Computed values

intermetallic SrScNi₁₀ [Pmmm] / r²SCAN (remark: metallic, and in good metals electrons carry most of the heat) / Pugh's ratio B/G: 2.11 / speed of longitudinal sound waves: 5.63 km s⁻¹ / transverse speed of sound: 3.04 km s⁻¹ / mean sound speed: 3.39 km s⁻¹ / Debye temperature θD: 426 K / minimum lattice thermal conductivity κ_min: 1.2 W/(m·K)
intermetallic ZrIr₄Sn₆ [I4̄2m] / r²SCAN (remark: metallic, and in good metals electrons carry most of the heat) / Pugh's ratio B/G: 2.57 / speed of longitudinal sound waves: 4.38 km s⁻¹ / transverse speed of sound: 2.22 km s⁻¹ / mean sound speed: 2.48 km s⁻¹ / Debye temperature θD: 268 K / minimum lattice thermal conductivity κ_min: 0.64 W/(m·K)
C₁₂H₁₁CuIN₃O [P1̄] / r2SCAN+rVV10 / Pugh's ratio B/G: 2.63 / speed of longitudinal sound waves: 2.91 km s⁻¹ / transverse speed of sound: 1.46 km s⁻¹ / mean sound speed: 1.64 km s⁻¹ / Debye temperature θD: 222 K / minimum lattice thermal conductivity κ_min: 0.67 W/(m·K)
Sc₂ZrInB (scandium zirconium indium boride) [P4/mmm] / r²SCAN (remark: metallic, and in good metals electrons carry most of the heat) / Pugh's ratio B/G: 1.22 / speed of longitudinal sound waves: 6.27 km s⁻¹ / transverse speed of sound: 3.92 km s⁻¹ / mean sound speed: 4.32 km s⁻¹ / Debye temperature θD: 472 K / minimum lattice thermal conductivity κ_min: 1.1 W/(m·K)
PrYbSe3 [Cmcm] / r2SCAN+rVV10 / Pugh's ratio B/G: 2.41 / speed of longitudinal sound waves: 3.83 km s⁻¹ / transverse speed of sound: 1.98 km s⁻¹ / mean sound speed: 2.21 km s⁻¹ / Debye temperature θD: 221 K / minimum lattice thermal conductivity κ_min: 0.49 W/(m·K)
intermetallic YMgAgZn [F4̄3m] / r²SCAN (remark: metallic, and in good metals electrons carry most of the heat) / Pugh's ratio B/G: 2.27 / speed of longitudinal sound waves: 4.33 km s⁻¹ / transverse speed of sound: 2.28 km s⁻¹ / mean sound speed: 2.55 km s⁻¹ / Debye temperature θD: 279 K / minimum lattice thermal conductivity κ_min: 0.66 W/(m·K)
Y3ScRh4 [P4/mmm] / r²SCAN (remark: metallic, and in good metals electrons carry most of the heat) / Pugh's ratio B/G: 3.09 / speed of longitudinal sound waves: 4.74 km s⁻¹ / transverse speed of sound: 2.26 km s⁻¹ / mean sound speed: 2.54 km s⁻¹ / Debye temperature θD: 283 K / minimum lattice thermal conductivity κ_min: 0.72 W/(m·K)
intermetallic MnPd₇ [Fm3̄m] / r²SCAN (remark: metallic, and in good metals electrons carry most of the heat) / Pugh's ratio B/G: 3.06 / speed of longitudinal sound waves: 4.76 km s⁻¹ / transverse speed of sound: 2.27 km s⁻¹ / mean sound speed: 2.55 km s⁻¹ / Debye temperature θD: 309 K / minimum lattice thermal conductivity κ_min: 0.85 W/(m·K)
ZrRuTe (zirconium ruthenium telluride) [F4̄3m] / r²SCAN / Pugh's ratio B/G: 2.26 / speed of longitudinal sound waves: 5.30 km s⁻¹ / transverse speed of sound: 2.80 km s⁻¹ / mean sound speed: 3.13 km s⁻¹ / Debye temperature θD: 339 K / minimum lattice thermal conductivity κ_min: 0.80 W/(m·K)
CaFe2O4-type BaDy₂S₄ / r2SCAN+rVV10 / Pugh's ratio B/G: 1.86 / speed of longitudinal sound waves: 4.56 km s⁻¹ / transverse speed of sound: 2.55 km s⁻¹ / mean sound speed: 2.84 km s⁻¹ / Debye temperature θD: 288 K / minimum lattice thermal conductivity κ_min: 0.62 W/(m·K)
intermetallic Ni₃Cu₃Ga₂ [Pmmm] / r²SCAN (remark: metallic, and in good metals electrons carry most of the heat) / Pugh's ratio B/G: 2.39 / speed of longitudinal sound waves: 5.52 km s⁻¹ / transverse speed of sound: 2.86 km s⁻¹ / mean sound speed: 3.20 km s⁻¹ / Debye temperature θD: 423 K / minimum lattice thermal conductivity κ_min: 1.2 W/(m·K)
ordered Hf₀.₅Ti₂.₅Zn₂ [P4/mmm] / r²SCAN (remark: metallic, and in good metals electrons carry most of the heat) / Pugh's ratio B/G: 2.00 / speed of longitudinal sound waves: 5.39 km s⁻¹ / transverse speed of sound: 2.95 km s⁻¹ / mean sound speed: 3.29 km s⁻¹ / Debye temperature θD: 388 K / minimum lattice thermal conductivity κ_min: 0.98 W/(m·K)
V₂Cr₃Si₃ (vanadium chromium silicide) [Ibam] / r²SCAN (remark: metallic, and in good metals electrons carry most of the heat) / Pugh's ratio B/G: 1.05 / speed of longitudinal sound waves: 7.00 km s⁻¹ / transverse speed of sound: 4.53 km s⁻¹ / mean sound speed: 4.97 km s⁻¹ / Debye temperature θD: 635 K / minimum lattice thermal conductivity κ_min: 1.6 W/(m·K)
intermetallic MgTi₂Co₃ [P4/mmm] / r²SCAN (remark: metallic, and in good metals electrons carry most of the heat) / Pugh's ratio B/G: 1.36 / speed of longitudinal sound waves: 6.03 km s⁻¹ / transverse speed of sound: 3.67 km s⁻¹ / mean sound speed: 4.06 km s⁻¹ / Debye temperature θD: 508 K / minimum lattice thermal conductivity κ_min: 1.3 W/(m·K)
HfNbSe4 [C2/m] / r2SCAN+rVV10 (remark: metallic, and in good metals electrons carry most of the heat) / Pugh's ratio B/G: 1.39 / speed of longitudinal sound waves: 3.33 km s⁻¹ / transverse speed of sound: 2.02 km s⁻¹ / mean sound speed: 2.23 km s⁻¹ / Debye temperature θD: 232 K / minimum lattice thermal conductivity κ_min: 0.50 W/(m·K)
intermetallic VRuRh₄ [Cmmm] / r²SCAN (remark: metallic, and in good metals electrons carry most of the heat) / Pugh's ratio B/G: 1.83 / speed of longitudinal sound waves: 6.48 km s⁻¹ / transverse speed of sound: 3.64 km s⁻¹ / mean sound speed: 4.06 km s⁻¹ / Debye temperature θD: 507 K / minimum lattice thermal conductivity κ_min: 1.3 W/(m·K)
BaTiCuAs₂ (barium titanium copper arsenide) [I4̄m2] / r²SCAN (remark: metallic, and in good metals electrons carry most of the heat) / Pugh's ratio B/G: 1.86 / speed of longitudinal sound waves: 4.25 km s⁻¹ / transverse speed of sound: 2.38 km s⁻¹ / mean sound speed: 2.64 km s⁻¹ / Debye temperature θD: 279 K / minimum lattice thermal conductivity κ_min: 0.63 W/(m·K)
RbNbCl₆ (rubidium niobium chloride) [C2/c] / r2SCAN+rVV10 / Pugh's ratio B/G: 1.73 / speed of longitudinal sound waves: 3.08 km s⁻¹ / transverse speed of sound: 1.76 km s⁻¹ / mean sound speed: 1.95 km s⁻¹ / Debye temperature θD: 195 K / minimum lattice thermal conductivity κ_min: 0.41 W/(m·K)
intermetallic Mg₃Ag₄In₂Ga₂ [P3̄m1] / r²SCAN (remark: metallic, and in good metals electrons carry most of the heat) / Pugh's ratio B/G: 3.77 / speed of longitudinal sound waves: 3.63 km s⁻¹ / transverse speed of sound: 1.61 km s⁻¹ / mean sound speed: 1.81 km s⁻¹ / Debye temperature θD: 199 K / minimum lattice thermal conductivity κ_min: 0.52 W/(m·K)
intermetallic ScCrRu₄Ga₂ [P4/mmm] / r²SCAN (remark: metallic, and in good metals electrons carry most of the heat) / Pugh's ratio B/G: 2.37 / speed of longitudinal sound waves: 6.01 km s⁻¹ / transverse speed of sound: 3.12 km s⁻¹ / mean sound speed: 3.49 km s⁻¹ / Debye temperature θD: 432 K / minimum lattice thermal conductivity κ_min: 1.2 W/(m·K)
La2MgCu4Ga3 [P-4m2] / r²SCAN (remark: metallic, and in good metals electrons carry most of the heat) / Pugh's ratio B/G: 3.01 / speed of longitudinal sound waves: 4.17 km s⁻¹ / transverse speed of sound: 2.00 km s⁻¹ / mean sound speed: 2.25 km s⁻¹ / Debye temperature θD: 251 K / minimum lattice thermal conductivity κ_min: 0.64 W/(m·K)
HfFe₂P₂ (hafnium iron phosphide) [P3̄m1] / r²SCAN (remark: metallic, and in good metals electrons carry most of the heat) / Pugh's ratio B/G: 1.69 / speed of longitudinal sound waves: 5.34 km s⁻¹ / transverse speed of sound: 3.07 km s⁻¹ / mean sound speed: 3.41 km s⁻¹ / Debye temperature θD: 416 K / minimum lattice thermal conductivity κ_min: 1.1 W/(m·K)
NiVSbO₆ [P3̄1c] / r2SCAN+U / Pugh's ratio B/G: 2.12 / speed of longitudinal sound waves: 6.66 km s⁻¹ / transverse speed of sound: 3.58 km s⁻¹ / mean sound speed: 4.00 km s⁻¹ / Debye temperature θD: 541 K / minimum lattice thermal conductivity κ_min: 1.6 W/(m·K)
AgBi₂Se₃F [P2₁/m] / r²SCAN / Pugh's ratio B/G: 3.76 / speed of longitudinal sound waves: 3.25 km s⁻¹ / transverse speed of sound: 1.44 km s⁻¹ / mean sound speed: 1.63 km s⁻¹ / Debye temperature θD: 166 K / minimum lattice thermal conductivity κ_min: 0.40 W/(m·K)
intermetallic Mn₂Al₅ [P6₃/mmc] / r²SCAN (remark: metallic, and in good metals electrons carry most of the heat) / Pugh's ratio B/G: 1.39 / speed of longitudinal sound waves: 7.15 km s⁻¹ / transverse speed of sound: 4.33 km s⁻¹ / mean sound speed: 4.78 km s⁻¹ / Debye temperature θD: 582 K / minimum lattice thermal conductivity κ_min: 1.5 W/(m·K)
BaRhIrGe2 [I-4m2] / r²SCAN (remark: metallic, and in good metals electrons carry most of the heat) / Pugh's ratio B/G: 1.58 / speed of longitudinal sound waves: 3.90 km s⁻¹ / transverse speed of sound: 2.28 km s⁻¹ / mean sound speed: 2.53 km s⁻¹ / Debye temperature θD: 272 K / minimum lattice thermal conductivity κ_min: 0.61 W/(m·K)
Ta₂Si₂O₈(SO₄) [Cc] / r²SCAN / Pugh's ratio B/G: 1.95 / speed of longitudinal sound waves: 5.61 km s⁻¹ / transverse speed of sound: 3.10 km s⁻¹ / mean sound speed: 3.45 km s⁻¹ / Debye temperature θD: 419 K / minimum lattice thermal conductivity κ_min: 1.1 W/(m·K)
AgCrO₂F₂ [P2₁/m] / r2SCAN+U / Pugh's ratio B/G: 3.33 / speed of longitudinal sound waves: 4.54 km s⁻¹ / transverse speed of sound: 2.10 km s⁻¹ / mean sound speed: 2.37 km s⁻¹ / Debye temperature θD: 304 K / minimum lattice thermal conductivity κ_min: 0.91 W/(m·K)
Sc3PbB [Pm-3m] / r²SCAN (remark: metallic, and in good metals electrons carry most of the heat) / Pugh's ratio B/G: 1.17 / speed of longitudinal sound waves: 5.60 km s⁻¹ / transverse speed of sound: 3.54 km s⁻¹ / mean sound speed: 3.90 km s⁻¹ / Debye temperature θD: 425 K / minimum lattice thermal conductivity κ_min: 0.95 W/(m·K)
Zr₃Ir₂CuZnGa₂ [Amm2] / r²SCAN (remark: metallic, and in good metals electrons carry most of the heat) / Pugh's ratio B/G: 3.22 / speed of longitudinal sound waves: 4.64 km s⁻¹ / transverse speed of sound: 2.18 km s⁻¹ / mean sound speed: 2.45 km s⁻¹ / Debye temperature θD: 285 K / minimum lattice thermal conductivity κ_min: 0.76 W/(m·K)
intermetallic SrAu₂In₂ [I4/mmm] / r²SCAN (remark: metallic, and in good metals electrons carry most of the heat) / Pugh's ratio B/G: 3.44 / speed of longitudinal sound waves: 3.14 km s⁻¹ / transverse speed of sound: 1.44 km s⁻¹ / mean sound speed: 1.62 km s⁻¹ / Debye temperature θD: 165 K / minimum lattice thermal conductivity κ_min: 0.39 W/(m·K)
Pt₄B (platinum boride) [R3̄m] / r²SCAN (remark: metallic, and in good metals electrons carry most of the heat) / Pugh's ratio B/G: 4.57 / speed of longitudinal sound waves: 4.12 km s⁻¹ / transverse speed of sound: 1.70 km s⁻¹ / mean sound speed: 1.92 km s⁻¹ / Debye temperature θD: 236 K / minimum lattice thermal conductivity κ_min: 0.71 W/(m·K)